Calculated properties

InGaAlP3 (space group Imm2) by DFT (r2SCAN) → harmonic average of the effective mass of holes over crystal directions 0.266 m_0
Al3As2Sb (space group I-4m2, tetragonal), +1.5% [001] uniaxial strain, lateral dimensions fixed by DFT (r2SCAN) → harmonic average of the effective mass of holes over crystal directions 0.235 m_0, E_strained − E_unstrained 1.807 meV atom⁻¹, tension-positive uniaxial stress 1.536 GPa
CaCl2-type CaBr2 (space group Pnnm), -2.4% biaxial strain in the (100) plane by vdW-DF-cx → harmonic average of the effective mass of holes over crystal directions 0.975 m_0, E_strained − E_unstrained 3.710 meV atom⁻¹, mean in-plane stress σ_∥ (positive = tensile) -0.790 GPa
ordered ZnSe0.5Te0.5 (space group Pm, monoclinic), -1.5% (001) biaxial strain by DFT (r2SCAN) → harmonic average of the effective mass of holes over crystal directions 0.259 m_0, E_strained − E_unstrained 4.683 meV atom⁻¹, mean in-plane stress σ_∥ (positive = tensile) -1.904 GPa